Calculated properties

HSE06 gives Be3Zn3S5Se in P3m1 (+2% biaxial strain in the (0001) plane, other dimensions held) a calculated band gap of 3.29 eV.
evGW0@r²SCAN gives Al5AsPSb3 in Imm2 (pressurized to 2 GPa) a calculated band gap of 1.68 eV.
LDA predicts that Cs3Cu2P2Rb in Pm has a calculated band gap of 0.84 eV.
PBEsol gives TiS in P-6m2 (+1.5% shear strain between [1-100] and [0001]) a calculated band gap of 0.00 eV.
HSE06 predicts that BaO3Sn2 in C2/c (+0.75% shear deformation between [001] and [010]) has a calculated band gap of 1.72 eV.
WC gives Al4As3N in Amm2 a calculated band gap of 0.00 eV.
HSE06 gives InPd7 in I4/mmm a calculated band gap of 0.00 eV.
HSE06 predicts that LiMg3O4Rb in Cm has a calculated band gap of 5.15 eV.